First-principles data

We ran DFT-r2SCAN on V_N^0 in tetragonal La2N2Ni (I4/mmm, tetragonal) (25-atom simulation cell) and found that its D(E) averaged from about 0.4 eV below to about 0.4 eV above EF is 0.326 states/eV per atom. When orthorhombic ordered MgSe0.1S0.1Te0.8 (C222, orthorhombic) is calculated with PET-OMat-S+D3(BJ) (machine-learned potential), the VRH shear modulus G is 11.73 GPa, the Hill Young's modulus EH is 32.09 GPa, the highest Γ-point phonon frequency of the simulation cell is 316.8 cm^-1, the mixing energy relative to Mg5STe4 and Mg5SeTe4 in the I-4m2 structure is -0.154 meV per atom, the ν (Hill average) is 0.367 and the speed of sound (longitudinal, polycrystalline) is 3.896 km s⁻¹. We ran DFT-r2SCAN on monoclinic Cd3MgSe6Zn2 (Cm, monoclinic) and found that its theoretical maximum bandgap in the neighbourhood of the Fermi energy is 1.471 eV and its theoretical energy gap between occupied and unoccupied states is 1.471 eV. When rhombohedral Pt3RhSb8 (R-3, rhombohedral) is calculated with DFT-PBEsol, the C44 is 63.01 GPa, the ν (Hill average) is 0.319, the speed of sound (longitudinal, polycrystalline) is 4.281 km s⁻¹, the transverse wave speed cT in a polycrystalline solid is 2.209 km s⁻¹ and the ΘD (elastic) is 261.8 K. We ran DFT-PBEsol on a (010)-cut slab of CrPt5 (approximately 12 Å thick, with Ir on the outermost Pt sites) and found that its mean nearest-neighbour distance is 2.592 Å, its thickness excluding van der Waals radii is 9.339 Å and its nearest-neighbor distance between a substituted site and the rest of the film is 2.504 Å. We ran DFT-r2SCAN on Be2HgZnSe4 (Cm) and found that its volume is 21 Å³ per atom. When Ge_Li^0 in cubic CoGeLiZr (F-43m, cubic) (pure-element reservoirs, 32-atom supercell) is calculated with MACE-MPA-0+D3(BJ) (machine-learned potential), the defect formation energy is 2.6 eV. When a neutral Co vacancy in TiCoAl (I4mm) (27-atom cell) is calculated with r2SCAN+rVV10, the D(E) averaged from about 0.4 eV below to about 0.4 eV above EF is 0.877 states/eV per atom. When Cd_Zn (site 1 of 4) in monoclinic ordered Mg0.125Zn0.875O (C2/m, monoclinic) (1 out of 21) is calculated with DFT (LDA) (remark: doubtful: it includes the strain energy of another functional's geometry), the substitutional energy is 1.3 eV. We ran PET-MAD-S 1.6 (machine-learned potential) on a (110) slab of tetragonal AuSb2Sn (I-42d, tetragonal) (slab thickness = 4.5 Å) and found that its γ_surf is 0.4 J/m². We ran optB88-vdW on a sheet of Mo2Se3Te (C2/m) (1 layer) (remark: doubtful) and found that its electron affinity (EA) is 4.2 eV. We ran DFT-r2SCAN on P_S (next to 3 Cr and 1 In) in A-site-ordered spinel Cr4CuInS8 (1 out of 16) and found that its total spin moment per cell is 23 μB and its largest local spin magnetic moment μ_spin is 2.909 μB.